First-principles data

zinc-blende AlAs, Ti incorporated on the Al sublattice
functional: HSE
remark: this method missed its lab check on levels
spectral width of the emission at T = 300 K (e⁻ capture, initial q = +1): 0.25 eV

SiBr$_4$ adsorbed on Si-terminated t-MoSi$_2$(112)
functional: r2SCAN+rVV10//rev-vdW-DF2
remark: the same calculation in rev-vdW-DF2 missed its lab check on binding energies
harmonic Gibbs free energy of adsorption at 10 Pa and 200 °C: 0.72 eV
harmonic Gibbs free energy of adsorption at 10 Pa and 300 °C: 0.97 eV
harmonic Gibbs free energy of adsorption at 10 Pa and 400 °C: 1.22 eV

cubic AlRu [Pm$\bar{3}$m], free-standing (111) slab, 0.78 nm thick,, thickness 9 atomic layers, two Al-terminated surfaces, plus an ordered top-side Cl adlayer, areal density 6.5 at./nm², T = 300 K, I ∥ [10$\bar{1}$]
functional: PBEsol on rescaled r2SCAN geometries
remark: not checked against measurements
ballistic electrical conductance per unit width with a rigid -0.2 eV shift of the Fermi level: 7.07 G₀/nm
ballistic electrical conductance per unit width with a rigid -0.1 eV shift of the Fermi level: 6.60 G₀/nm
ballistic electrical conductance per unit width with a rigid +0.1 eV shift of the Fermi level: 7.01 G₀/nm
ballistic electrical conductance per unit width with a rigid +0.2 eV shift of the Fermi level: 6.99 G₀/nm

the aqueous cleavage of the Ti-N bond of Ti(OH)3-NH2 (a cluster model of the oxidised surface of a nitride of Ti) by H2O2 (keeping its O-O bond), 3 further explicit waters, etchant at 1 mol/L, a path on which the metal first binds the new group
functional: ωB97M-V/SMD//B3LYP-D4
remark: this method missed its lab check; the metal has fewer neighbors than in many solids, so may react far more easily than its film; the metal may hold too few waters; ωB97M-V's barriers on metals are below measured ones
gas-phase ΔE$_{el}$ part of the activation Gibbs energy at 25 °C: 53.4 kJ/mol
implicit solvation term in ΔG‡ (25 °C): 14.3 kJ/mol
vibrational zero-point term in the activation Gibbs energy at T = 25 °C: -9.5 kJ/mol
thermal enthalpy part of the Gibbs energy barrier at 25 °C: 1.9 kJ/mol
entropy correction (-TΔS) to the Gibbs activation energy at 25 °C: -6.7 kJ/mol

loss of one H atom from adsorbed CH$_4$ to the surface, forming CH$_3$* and H*, on Si-terminated NbSi$_2$(10$\bar{1}$2)
functional: r2SCAN+rVV10//rev-vdW-DF2
remark: not checked against measurements
Δ$_r$E for separately adsorbed species: -0.58 eV

monoclinic GaInO$_4$Zn [P2/m], Zn-on-Ga antisite paired with a Zn-on-Ga antisite, Ga and Zn ordered in rows, charge -1, spin 1/2, about Cs symmetry, nucleus: O with 3 Zn at 2.00 to 2.04 Å, with the most spin
functional: r2SCAN on HSE06 geometries
remark: in a test radical the isotropic part was over 25% off the all-electron value
¹⁷O A$_{iso}$: -88.0 MHz
oxygen-17 anisotropic hyperfine constant b, defined by A∥ = a + 2b: -100 MHz

neutral H atom interacting with a neutral Al atom in vacuum, head-on impact, CM-frame energies, lowest electronic state obtained
functional: scalar-relativistic r2SCAN
remark: not checked against measurements
closest-approach distance at 1 eV: 1.083 angstrom
closest-approach distance at 3 eV: 1.004 angstrom
closest-approach distance at 10 eV: 0.840 angstrom
closest-approach distance at 30 eV: 0.622 angstrom
closest-approach distance at 100 eV: 0.3639 angstrom
closest-approach distance at 300 eV: 0.212 angstrom

Na_1 on Cu(100)
functional: r2SCAN+rVV10
d(ad–Cu), shortest, most stable site: 2.94 angstrom
adatom z coordinate at its ground-state site, with the clean surface's topmost atom at z = 0: 2.33 angstrom
Bader charge q in the most favorable site: 0.82 e
adatom local spin magnetic moment, magnitude, by Hirshfeld analysis at the energetically most favourable site: 0.00 μB